Formula  Symmetry  Theory  Remark  Enthalpy of formation [eV per atom]
Sc$_{3}$Cu$_{3}$SeS$_{5}$  P31m, #157  SOGGA  doubtful: it includes the strain energy of another functional's geometry  -1.25
KScSe2  P4/mbm  DFT-PBEsol  -  -1.28
Ca3Cd2As4  C2/m  DFT-PBEsol  -  -0.80
RbCuZnS$_{2}$  Cmme, #67  DFT-PBEsol  -  -0.77
CdTiN2  Pna21  PET-OMat-S (machine-learned potential)  -  -0.72
V3WC4  P4/mmm  MACE-MPA-0 (machine-learned potential)  -  -0.31
LiScSn$_{2}$O$_{6}$  R3, #146  vdW-DF  -  -2.25
CaCu$_{3}$O$_{4}$  Pm$\bar{3}$n, #223  DFT-PBEsol  -  -1.30
Hf$_{2}$V$_{2}$C$_{3}$N  R$\bar{3}$m, #166  PET-MAD-S 1.6 (machine-learned potential)  -  -1.08
Y$_{4}$GaAlN$_{6}$  C2/m, #12  DFT-HSE06  -  -1.31
LuAlC  Cmcm, #63  r2SCAN+SOC  doubtful: it includes the strain energy of another functional's geometry  -0.61
In$_{7}$P$_{2}$As$_{2}$Sb$_{3}$  R3m, #160  vdW-DF  doubtful: it includes the strain energy of another functional's geometry  -0.12